GaB₂P₃ (Imm2, No. 44); PET-MAD-S 1.6 (machine-learned potential); elastic Debye temperature: 720.6 K
NaBiZr2O6 (C2/m); PBEsol; elastic Debye temperature: 319.3 K
Y-Lu-Zn-Al compound Y₂LuZn₆Al₆ (Fmmm, No. 69); PBEsol; elastic Debye temperature: 398.6 K
Cd₂Ag₃AsO₆ (C2/m, No. 12); r2SCAN; elastic Debye temperature: 280.2 K